{"formula": "Fr2TlScCl6", "sg": "Fm-3m", "xc": "PBEsol", "one-third of the trace of the high-frequency dielectric tensor": 3.392, "mean long-wavelength refractive index": 1.842, "Δn (n_e − n_o)": 0.000, "lowest q = 0 optical phonon frequency ν_opt (minus sign if imaginary) [cm⁻¹]": -29.54}
{"formula": "Lu2C3N6", "sg": "R32", "case": "+1.5% biaxial strain in the (10-10) plane", "xc": "r2SCAN", "theoretical direct gap E_g,dir [eV]": 4.027}